Computed values

r2SCAN gives a (100)-oriented surface of TiV6Mn2 in #12 (film thickness 8.8 Å) a mean distance to the nearest neighbour of 2.409 Å, a distance between the film's outermost nuclei of 7.465 Å and a shortest distance between two atoms of 2.225 Å.

PBEsol predicts that Y3ScAl2In2N8 in P2/m has a mean distance from Sc to its 6 nearest neighbours of 2.325 Å and a mean distance from Al to its 6 nearest neighbours of 2.223 Å.

PBEsol predicts that a (10-10)-oriented film of LaNi2Ga (thickness ≈ 11 Å, indices referred to the ordered cell) has a lattice constant a of 4.155 Å, a lattice constant b of 9.467 Å, a mean distance to the nearest neighbour of 2.480 Å and a height between the outermost atoms of 9.352 Å.

r2SCAN+D4 gives a (100)-oriented surface of MgLa2 in #63 (film thickness 3.8 Å) a work function of 2.9 eV.

OFR2 gives Y substituting for Lu in Sr2LuBiO6 in P21/c (1 in 4) (remark: doubtful: it includes the strain energy of another functional's geometry) a substitution energy of 0.0 eV.

TM gives a (110)-oriented surface of MnP-type vanadium monosulfide (film thickness 8.3 Å) (remark: doubtful: it includes the strain energy of another functional's geometry) a surface energy of 1.7 J/m2.

HISS gives the Ti_Sn defect in A15 V3Sn (x_Ti = 25%) a density of states within about 0.4 eV of the Fermi level of 0.801 states/eV per atom.

PBEsol predicts that the Te_i[0] defect in Hf4InTe8 in #166 (52 atoms per supercell) has a density of states within about 0.4 eV of the Fermi level of 0.356 states/eV per atom.

r2SCAN+SOC gives the Li_Ag defect (next to 8 Ag and 4 Au) in Au2Ag3 in #139 (site fraction 1/15) a density of states within about 0.4 eV of the Fermi level of 0.241 states/eV per atom.

PBEsol predicts that the Cl_F defect in RaMoF6 in #166 (site fraction 1/18) has a net spin moment of the cell of 6 μB and a largest spin moment on one atom of 1.240 μB.

r2SCAN predicts that a (311)-oriented surface of palladium (film thickness 3.5 Å) has a work function of 4.7 eV. In the lab, Pd (Fm-3m) shows a work function of 5.1 eV.

r2SCAN predicts that a neutral Ru vacancy (site 2 of 3) in Ti2Ru3Sb2 in R3m (28-atom cell) has a mean outward shift of the defect site's first shell of neighbours of -0.044 Å and a largest shift of a host atom of 0.129 Å.

MACE-MPA-0 (machine-learned potential) predicts that O substituting for N (site 3 of 4) in Hf5Zr2C3N4 in Cm (1 in 12) has a substitution energy of -1.7 eV.

r2SCAN+rVV10 predicts that a (11-20)-oriented surface of Co6PdNi in #156 (film thickness 5.0 Å) has a density of states within about 0.2 eV of the Fermi level of 0.850 states/eV per atom and a largest spin moment on one atom of 2.191 μB.

AM05 predicts that the Bi_Cd defect in K2CaCdSb2 in #115 (site fraction 1/4) (remark: doubtful: it includes the strain energy of another functional's geometry) has a substitution energy of 1.1 eV.

PBEsol predicts that Al2InSi3C3N3 in #157 (remark: doubtful: two programs disagree under PBEsol) has a birefringence (extraordinary less ordinary index) of 0.043.